Crystal & Symmetry & System & Theory & Remark & Surface energy [J/m²] \\
\hline
Ag3Te & P63/mmc & (0001) surface, 7.1 Å film & PET-MAD-S 1.6 (machine-learned potential) & - & 0.60 \\
Ti$_{3}$Pt$_{2}$NiSi$_{3}$ & No. 156 & (11$\bar{2}$0) surface, 8.1 Å film & PET-OMat-S (machine-learned potential) & - & 2.04 \\
Sc2ZrAl5 & I4/mmm & (100) surface, 4.1 Å film & hybrid DFT (HSE06) & doubtful: it includes the strain energy of another functional's geometry & 1.48 \\
Zr$_{2}$MoN$_{3}$ & No. 12 & (100) surface, 17.1 Å film & MACE-MPA-0 (machine-learned potential) & - & 1.72 \\
Ta3Mo2 & I4/mmm & (110) surface, 6.8 Å film & PET-MAD-S 1.6 (machine-learned potential) & - & 2.92 \\
Cs2ScCoBr6 & P-3m1 & (10-10) surface, 19.7 Å film & DFT-LDA & doubtful: it includes the strain energy of another functional's geometry & 0.16 \\
Na$_{3}$SmBr$_{6}$ & No. 148 & (11$\bar{2}$0) surface, 3.7 Å film & MS-B86bl & doubtful: it includes the strain energy of another functional's geometry & 0.08 \\
ordered AlP$_{0.8}$Sb$_{0.2}$ & No. 82 & (100) surface, 13.3 Å film & SCAN+rVV10 & doubtful: it includes the strain energy of another functional's geometry & 1.57 \\
Sr$_{2}$NiCu & No. 194 & (10$\bar{1}$0) surface, 3.6 Å film & DFT (r2SCAN) & - & 0.84 \\
LiCl & No. 136 & (001) surface, 11.8 Å film & r2SCAN+D4 & - & 0.32 \\
Gd$_{2}$B$_{3}$C$_{2}$ & No. 65 & (100) surface, 8.5 Å film & hybrid DFT (HSE06) & doubtful: it includes the strain energy of another functional's geometry & 1.69 \\
Sr$_{2}$Ag$_{2}$ZrS$_{5}$ & No. 12 & (010) surface, 5.8 Å film & DFT (PBEsol) & - & 0.85 \\
AuIn$_{3}$ & No. 59 & (100) surface, 10.4 Å film & r2SCAN+D3(BJ)-ATM+SOC & doubtful: it includes the strain energy of another functional's geometry & 0.74 \\
Mg$_{3}$WN$_{3}$ & No. 63 & (001) surface, 6.6 Å film & hybrid DFT (HSE06) & doubtful: it includes the strain energy of another functional's geometry & 1.04 \\
Ba2MgAsSb & Cmc21 & (100) surface, 7.1 Å film & DFT (r2SCAN) & - & 0.79 \\
Co$_{3}$Ag$_{2}$Cu$_{2}$ & No. 160 & (11$\bar{2}$0) surface, 3.9 Å film & EAM (force field) & - & 1.59 \\
BaCaFeN$_{2}$ & No. 12 & (010) surface, 4.9 Å film & PET-OMat-S (machine-learned potential) & not the ground state & 0.44 \\
ordered Ba$_{2.5}$Ca$_{0.5}$Mg$_{2}$ & No. 123 & (101) surface, 8.4 Å film & MACE-MPA-0 (machine-learned potential) & - & 0.39 \\
Ba$_{2}$ZnAl & No. 160 & (11$\bar{2}$0) surface, 6.7 Å film & DFT (r2SCAN) & - & 0.52 \\
IrCo$_{4}$Al$_{5}$ & No. 65 & (100) surface, 8.1 Å film & r2SCAN+rVV10 & - & 2.61 \\
CoPt$_{2}$Ni$_{2}$Si$_{4}$ & No. 156 & (11$\bar{2}$0) surface, 7.8 Å film & hybrid DFT (HSE06) & doubtful: it includes the strain energy of another functional's geometry & 1.61 \\
ordered LaIn$_{0.25}$Ga$_{0.75}$ & No. 166 & (11$\bar{2}$0) surface, 13.3 Å film & DFT (PBEsol) & doubtful: the cell's symmetry or starting geometry may have kept it from a lower structure & 0.96 \\
YSc$_{4}$ & No. 87 & (110) surface, 5.2 Å film & PET-OMAD-S (machine-learned potential) & - & 1.30 \\
InGa$_{2}$N$_{2}$As & No. 156 & (11$\bar{2}$0) surface, 3.6 Å film & optB88-vdW & doubtful: it includes the strain energy of another functional's geometry & 0.64 \\
beta-SrCN$_{2}$ & - & (10$\bar{1}$0) surface, 5.7 Å film & hybrid DFT (HSE06) & - & 1.05 \\
Ni$_{2}$InTe & No. 57 & (010) surface, 10.2 Å film & PET-OMat-S (machine-learned potential) & - & 0.71 \\
Cu$_{2}$GeS$_{2}$Se & No. 44 & (010) surface, 22.4 Å film & DFT (PBEsol) & - & 0.43 \\
Ca2HfPbO6 & P21/c & (010) surface, 5.8 Å film & MACE-MPA-0 (machine-learned potential) & - & 0.98 \\
Pd$_{2}$SnP & No. 62 & (010) surface, 9.2 Å film & hybrid DFT (HSE06) & doubtful: it includes the strain energy of another functional's geometry & 1.01 \\
La$_{2}$Cu$_{2}$O$_{5}$ & No. 55 & (010) surface, 5.2 Å film & DFT (r2SCAN) & - & 0.72 \\
PtCu2Al2 & P3m1 & (11-20) surface, 6.1 Å film & r2SCAN+SOC & doubtful: it includes the strain energy of another functional's geometry & 1.45 \\
Ba$_{2}$InO$_{4}$ & No. 139 & (001) surface, 19.8 Å film & DFT (r2SCAN) & - & 0.57 \\